{"compound": "reaction Mo(N(CH3)2)4* → Mo(N(CH3)2)3* + N(CH3)2* on Mo(110) precovered with 11.4 H per nm²", "system": "in-plane cell area 1.75 nm²", "method": "harmonic transition-state theory on r2SCAN+rVV10//rev-vdW-DF2", "remark": "the same calculation in rev-vdW-DF2 missed its lab check on clean surfaces' barriers; may be too fast, as any rise to the separated fragments isn't counted", "log10 of the forward rate constant in s⁻¹ (200 °C)": 10.4, "log10 of the forward rate constant in s⁻¹ (300 °C)": 10.7, "log10 of the forward rate constant in s⁻¹ (400 °C)": 10.9, "log10 of the reaction probability per collision from the gas (300 °C, if the layer doesn't block it)": 0.0}